{"compound": "LuOsSi3", "space_group": "No. 107", "method": "DFT-HSE06", "formation energy from the elements [eV/atom]": -0.6}
{"compound": "RuAgZn2", "space_group": "No. 123", "method": "MACE-MPA-0 (machine-learned potential)", "remark": "without LO-TO splitting", "highest Γ-point phonon frequency [1/cm]": 201}
{"compound": "YScGe2O7", "space_group": "No. 5", "system": "biaxially strained by -1.6% in the (001) plane", "method": "r2SCAN+D3(BJ)-ATM", "strain-induced change in total energy [meV per atom]": 4.222, "average in-plane stress (σxx + σyy)/2 (tensile > 0) [GPa]": -3.283}
{"compound": "Ba2ZnO2BrCl", "space_group": "Cm", "method": "DFT-PBEsol", "mean high-frequency relative permittivity": 3.758, "directionally averaged long-wavelength refractive index": 1.938}